HSE06 run on baddeleyite-type hafnia, Ta in an interstitial position, charge 0, spin 1/2, about C1 symmetry, nucleus: Hf with 7 O at 2.12 to 2.26 Å and 1 Ta at 2.64 Å, 2.64 Å from the atom with the most spin (remark: hardly checked against measurements for such a metal; the orbital term is left out, and may be large; the isotropic part lacks core polarization) finished: isotropic ¹⁷⁷Hf hyperfine coupling a = 78.3 MHz, axial ¹⁷⁷Hf hyperfine coupling b (A∥ = a + 2b) = 11.4 MHz